Calculated properties

At the GW (G0W0@r2SCAN) level, tetragonal ordered MgSe0.5S0.5 [#115] (start: r²SCAN) shows a theoretical E_g of 4.88 eV.

At the hybrid DFT (HSE06) level, tetragonal Ba8Ta7MoO16N8 [#99] shows a theoretical E_g of 1.97 eV.

At the hybrid DFT (HSE06) level, monoclinic Y15FeGe16O56 [#8] shows a theoretical E_g of 3.67 eV.

According to hybrid DFT (HSE06), monoclinic Cu2CdSiTe2Se2 [#5] has a theoretical E_g of 1.36 eV.